CrMo₃C₂N₂ (space group P6̄m2), (112̄0) facet, t_film = 5.6 Å; PBEsol (remark: doubtful); surface energy σ: 3.0 J m-2
NiPt (space group P6̄m2), (112̄0) facet, t_film = 9.4 Å; AM05 (remark: doubtful: it includes the strain energy of another functional's geometry); surface energy σ: 2.5 J m-2
InBiGaAlSb4 (space group I-4), (100) surface, 9.6 Å film; MACE-MPA-0 (machine-learned potential) (remark: doubtful: the cell's symmetry or starting geometry may have kept it from a lower structure); surface energy σ: 0.4 J m-2